First-principles data

rucklidgeite (PbBi2Te4) (R-3m)
functional: hybrid DFT (HSE06)
computed direct band gap: 0.94 eV